Computed values

With CCSD(T)//ωB97X-D3(BJ), we obtain for the gas-phase electron-impact dissociative ionization HfCl₄(PH₃) + e⁻ → PH₃⁺ + HfCl₄ + 2e⁻ (remark: not checked against measurements) a thermochemical threshold energy at 0 K of 10.21 eV.

With collision theory for hard spheres 5 Å across, we obtain for the homogeneous gas reaction in which Ru(CO)₃ oxidatively adds SiHCl₃ to afford RuH(SiCl₃)(CO)₃ (remark: not checked against measurements; no saddle was found, and the real rate may be far lower; may be far slower at low pressure) a log10 of an upper bound on the rate constant in cm³ molecule⁻¹ s⁻¹ (100 °C, high-pressure limit) of -9.6, a log10 of an upper bound on the rate constant in cm³ molecule⁻¹ s⁻¹ (200 °C, high-pressure limit) of -9.6, a log10 of an upper bound on the rate constant in cm³ molecule⁻¹ s⁻¹ (300 °C, high-pressure limit) of -9.5 and a log10 of an upper bound on the rate constant in cm³ molecule⁻¹ s⁻¹ (400 °C, high-pressure limit) of -9.5.

With r2SCAN+rVV10, we obtain for the band of the O-H stretch of hydrogen-bonded OH bonded to Si (the 4th highest in wavenumber of 4 such; one mode per cell) at the reacting site before the step Si-O-H* + HfCl4 → Si-O-HfCl3* + HCl (earlier: SiCl4 binds at O-H and loses Cl as HCl, then H2O replaces the grafted group's Cl with OH, releasing HCl (three times)) on α-cristobalite SiO₂(101) with a single-silanol density of 4.9 nm⁻² (supercell cross-section 1.6 nm²) (remark: such values missed their lab check in r2SCAN+rVV10) a harmonic wavenumber of 3420 cm-1 and a harmonic wavenumber with D in place of H of 2494 cm-1.

Calculations on a N_{O} center in indium gallium zinc oxide (ZnInGaO₄) [R3m] (ordered supercell, O site with 3 Ga + 1 Zn neighbours, neutral, 1 unpaired electron, 1×10²⁰ cm⁻³, 300 K, RTA) with PBEsol (partly with r2SCAN force constants) + T-matrix and Boltzmann transport (remark: the same calculation in r2SCAN missed its lab check; leaves out scattering by the defect's spin or reorientation; the real, disordered material conducts heat much less well) yield a phonon mean free path (below which 50% of the heat is carried) of 160 nm.

Calculations on nitrogen on the oxygen site near the interface of a-Al₂O₃ on a-InGaZnO₄ (site with 2 Al and 2 In neighbors in amorphous Al₂O₃, 0.4 Å away from interface 2) with DFT (r2SCAN) (remark: one site in one model; the glass itself may hold the carrier; includes a wider rearrangement of the stack; an unsure charge correction; the same calculation in HSE06 missed its lab check) yield a transition level above valence band of amorphous InGaZnO4 (+5/+4) of 0.34 eV and a transition level above valence band of amorphous InGaZnO4 (+4/+2) of 0.90 eV.

With r2SCAN on HSE06 geometries, we obtain for a Mn_{Hf} center in hafnium silicate (HfSiO₄) [I4₁/amd] (charge +1, spin 2, about Cs symmetry, nucleus: Mn with 6 O at 1.89 to 2.10 Å, part of the defect and with the most spin) (remark: not checked against measurements; the ground state is unsure) a quadrupole coupling eQVzz/h of ⁵⁵Mn of -31.7 MHz.

With LAK on r2SCAN geometries, we obtain for an O atom (bonded to 3 In and 1 Zn; 3.39 Å from the defect) at interstitial H (charge +1; as a hydroxyl; nearest metals In at 2.5 Å, In at 2.6 Å, In at 2.6 Å, In at 2.7 Å and Ga at 2.8 Å) in amorphous In-Ga-Zn oxide (In:Ga:Zn = 4:1:1) (remark: such values missed their lab check; a learned potential made the glass) a quadrupole coupling C_Q of ¹⁷O of 1.55 MHz.

With hybrid DFT (HSE06), we obtain for P21/c Hf₀.₅Zr₀.₅O₂ with 3.12% of the cations replaced by La and 3.12% by P (zero stress, one Hf₁₅Zr₁₅LaPO₆₄ special quasirandom structure (SQS)) (remark: not checked against measurements) a shortest edge of the pseudocubic cell of 5.173 Å, a middle edge of the pseudocubic cell of 5.176 Å and a longest edge of the pseudocubic cell of 5.349 Å.

With DFT (r2SCAN), we obtain for an In atom (neighbours O at 2.09, 2.11, 2.12 and 2.22 Å; nearest metal Zn at 2.99 Å; 1.99 Å from the defect) with the most spin in its sphere at an O vacancy with one H 2.0 Å away (charge 0; as H on metal; the missing O was bonded to 2 In and 2 Zn; the metals nearest to the vacant site are Zn at 1.9 Å, In at 2.0 Å, In at 2.2 Å, Zn at 3.0 Å and Zn at 3.3 Å) in a-InZnO (In:Zn = 1:2) (remark: not checked against measurements; a learned potential made the glass; it may ionize in a larger cell; this method's Ga and In couplings were 30 to 70% too small in two measured radicals; the isotropic part lacks core polarization; this form is never the stable one in HSE06) an isotropic ¹¹⁵In hyperfine coupling of 1425 MHz, a principal ¹¹⁵In hyperfine value (smallest in size) of 1364 MHz, a principal ¹¹⁵In hyperfine value (middle in size) of 1368 MHz and a principal ¹¹⁵In hyperfine value (largest in size) of 1543 MHz.

With HSE06 (partly with r2SCAN force constants) + T-matrix and Boltzmann transport, we obtain for a Se_{N} center in beta-silicon nitride (1 × 10²⁰ cm⁻³ defects of charge -1 at the N(2c) site on the C3 axis, excluding scattering by free carriers) (remark: the same calculation in r2SCAN missed its lab check on dopants that give free carriers; this method makes the pure crystal's conductivity far too high) a mean phonon-defect scattering rate from the mass change alone (2 THz) of 0.84 ns⁻¹, a mean phonon-defect scattering rate from the mass change alone (3 THz) of 7.3 ns⁻¹, a mean phonon-defect scattering rate from the mass change alone (4 THz) of 29 ns⁻¹, a mean phonon-defect scattering rate from the mass change alone (6 THz) of 130 ns⁻¹, a mean phonon-defect scattering rate from the mass change alone (8 THz) of 73 ns⁻¹ and a mean phonon-defect scattering rate from the mass change alone (12 THz) of 48 ns⁻¹.

With DFT (r2SCAN), we obtain for a Ga atom (bonded to 4 O; 3.83 Å from the defect) at interstitial H (charge +1; as a hydroxyl; nearest metals Zn at 2.4 Å, Zn at 2.5 Å, Zn at 2.6 Å, Zn at 2.8 Å and Zn at 2.8 Å) in amorphous Ga-Zn oxide (Ga:Zn = 1:5) (remark: not checked against measurements; a learned potential made the glass; without the cell's charged background, about 0.2 eV higher per unit of positive charge; with the core hole its sign may differ) an initial-state Ga 1s binding-energy shift (relative to its element's mean in the defect-free film) of 0.06 eV and an initial-state Ga 1s binding-energy shift (relative to the same atom without the defect) of -0.01 eV.

With HISS, we obtain for interstitial O near the interface of ZrO2/SiO2 on Si(001) (1.5 Å into the amorphous SiO2 from interface 3, the second interface of SiO2 with ZrO2, bonded to 1 O + 1 Si at charge 0, bonded to 2 Si at charge -2) (remark: one site in one model; not converged with the cell's size; the same calculation in HSE06 missed its lab check) an effective correlation energy U (charge -1) of -1.30 eV.

Calculations on the reaction Cl(g) + H* → HCl(g) (abstraction by a radical) at a surface Si atom on Si(111):H (slab area 1.15 nm² per cell) with r2SCAN+rVV10 (remark: this method missed its lab check on barriers; a lower path may exist; a state is metallic, and so sensitive to the k-mesh; other bonds change too) yield a transition-state energy (relative to the separated reactants) of -0.82 eV and a reverse barrier (from the adsorbed products) of 0.48 eV.

With optB88-vdW on rev-vdW-DF2 geometries, we obtain for an ordered monolayer of the sulfonic acid C6H6O3S (R-SO3H → RSO3* + ½ H2, R = phenyl) on bare Rh(111) surface (coverage 4.6 molecules nm⁻², 2 per surface cell) (remark: not checked against measurements; noisy by about 0.05 eV) a work function of the uncoated surface of 5.47 eV.

With optB88-vdW on rev-vdW-DF2 geometries, we obtain for an ordered monolayer of the alcohol C10H5F17O (R-OH → RO* + H*, R = 1H,1H,2H,2H-perfluorodecyl, H* on a surface anion) on uncoated wurtzite-phase ZnO (10-10) (coverage 2.98 molecules nm⁻², 1 per surface cell) (remark: this kind of calculation missed its lab check; such changes were mostly too negative; protons moved, so the layer isn't quite the equation's product) a change in work function on coating (the step in the vacuum level, with no band bending) of 0.11 eV.

With RPBE//r2SCAN+rVV10, we obtain for the reaction Zr(NMe3)* + 4 F* → Zr vacancy + ZrF4(NMe3)(g) at a top Zr atom (originally bonded to 6 F) on ZrF₄ (β polymorph), (100) surface (1.54 nm^2 surface supercell) (remark: not checked against measurements) a desorption energy of the etch product of 0.56 eV.